Calculated properties

r2SCAN on r2SCAN+rVV10 geometries predicts that an F atom (bonded to C; 2.2 Å above the adsorbate-free surface's top heavy atom; one of 3 alike) of intact adsorbed hexafluoroacetylacetone (enol) on β-Si3N4(0001) surface with 6.0 NH2 and 6.0 NH groups per nm² (surface coverage 0.67 nm⁻²) (remark: at best metastable, as a reacted form is lower) has a Bader atomic charge q(F) in the electronic ground state of -0.67 e, a Q_Bader of F (final state, incl. core-hole charge) of 0.06 e, a Bader electrons gained by the adsorbate upon core-hole creation (overestimates the charge transfer) of 0.09 and a range (max − min) of F 1s shifts over like atoms in the initial-state approximation of 0.19 eV. PBEsol gives Cl_Si substitutional defect at the coincidence-site interface of tetragonal-phase WSi2(110) and Ta-terminated WC-structured TaN(0001) (A = 0.71 nm² per solute, coincidence lattice of 4:9 surface meshes, azimuthal rotation 0.2°, TaN strained by 3.1% and 2.3%) (remark: the same calculation in r2SCAN missed its lab check; an idealized interface, with no sites tried inside the TaN; the conductor would break within itself first) a Rice-Wang change in work of separation per solute atom, solute on the TaN fracture surface (negative if embrittling) of -4.52 eV. r2SCAN+rVV10 gives wurtzite Al0.75Sc0.25N with Hf on 8.33% of the cation sites and C on 8.33% of the anion sites (stress-free, one quasi-random Al32Sc12Hf4C4N44 cell) a vL along c at constant D of 8.17 km s⁻¹. PW6B95-D3(BJ)//ωB97X-D3(BJ) gives the gas-phase reaction Al(CH3)3 + Si(OH)2(OSiH3)2 → Al(OSi(OH)(OSiH3)2)(CH3)2 + CH4 (second reactant: a molecular model of a geminal silanol; surface modeled: silica) (remark: not checked against measurements) a ΔH‡(298 K) relative to separated reactants on the singlet surface of -32.6 kJ mol⁻¹. RPBE//rev-vdW-DF2 gives CH3CN(ads) on Ir(111) (remark: the same calculation in rev-vdW-DF2 missed its lab check) a chemisorption or physisorption energy (negative if bound) of -0.39 eV and a ΔEf (vs. CH4(g), NH3(g), H2(g)) of 3.10 eV. rev-vdW-DF2 gives the surface step BH3* + F* → BH2* + HF* on the (110) face of molybdenum (remark: this method missed its lab check) an activation barrier with respect to the separately adsorbed reactants of 1.75 eV. HSE06 ΔSCF on r2SCAN+rVV10 geometries predicts that a Hf atom (in Cl3H2HfO2Y; bonded to O and 3 Cl) of the adsorbed product of the step Y-O-H* + HfCl4 → Y-O-HfCl3* + HCl (earlier: YCp3 binds at O-H and loses Cp as CpH, then H2O replaces the grafted group's Cp with OH, releasing CpH (twice)) on (101) surface of α-cristobalite SiO2 with a single-silanol density of 4.9 nm⁻² (surface coverage 0.61 nm⁻²) (remark: its lab check passed, but had no case like this; one OH had gained or lost an atom beforehand, which the equation doesn't show; its calibration, in a metal, may not carry over; the product may have lower forms; less sure for a transition metal in a compound) has a Hf 4f7/2 binding energy (referenced to the vacuum level of the adsorbate-free surface, calibrated to one measured line) of 22.87 eV. HSE06 on r2SCAN geometries gives an In atom (with a share of the trapped electrons; neighbours O at 2.08, 2.09, 2.27 and 2.31 Å; nearest metal In at 2.83 Å; 2.79 Å from the defect) at interstitial H (charge -1; as a hydroxyl; nearest metals In at 2.6 Å, In at 2.7 Å, In at 2.8 Å, In at 2.8 Å and In at 3.1 Å) in amorphous In2O3 (a-In2O3) (remark: such values missed their lab check, which had only other elements; a learned potential made the glass; it may ionize in a larger cell; metals trap two of the electrons, and in HSE06 such forms are almost never as stable as charge +1; includes a lasting rearrangement of the glass) a ¹¹⁵In nuclear quadrupole coupling constant (C_Q) of 332 MHz and a quadrupolar asymmetry of 0.80. r2SCAN+rVV10 predicts that the reaction Al-O + H2S → Al-SH + H-O of one molecule with one Al-O bond in non-crystalline Al2O3 (at the product geometry, for one 1.77 Å bond chosen as representative, which had 5 O around the attacked Al and 3 Al around the leaving O, at 127° and 130° to the bond) (remark: a learned potential made the glass; other bonds change too; the molecule falls apart with no barrier; the attacked bond doesn't fully break) has an atoms-in-molecules (AIM) charge on the Al undergoing attack of 2.50 e, a QTAIM charge of the leaving O atom of -1.49 e, a QTAIM charge of the molecule's S atom of -0.83 e and a Bader charge on the transferred H atom of 0.64 e. rev-vdW-DF2 predicts that CH2C(ads) on Ru(10-15) has a nearest surface Ru distance from adsorbate C of 2.03 angstrom, a r(C–C) within the adsorbate of 1.46 angstrom and a largest C-H bond length inside the adsorbate of 1.15 angstrom. transition-state theory on r2SCAN+rVV10 gives tricarbonyl(trimethylenemethane)ruthenium adsorbed on a full inhibitor layer of butylphosphonic acid (bound by BuPO3H2 + OH* → PC4H10O3* + H2O; 5.6 per nm²) on Cu2O(100) with 5.6×10¹⁴ cm⁻² bridging OH (copper native oxide model) (in-plane cell area 1.43 nm², pressure of the gas 10 Pa) (remark: not checked against measurements; with estimated vibrations) a base-10 logarithm of the equilibrium fractional coverage of the intact adsorbate at 250 °C, without reactions of -10.9. r2SCAN+rVV10//rev-vdW-DF2 gives cyclo[CH(SiCl)CHCHCHCH] adsorbed on Si-terminated ZrSi2(021) (axes c < a < b) (remark: the same calculation in rev-vdW-DF2 missed its lab check) a ΔE_form (ref. HCl(g), SiH4(g), CH4(g), H2(g)) of 4.51 eV.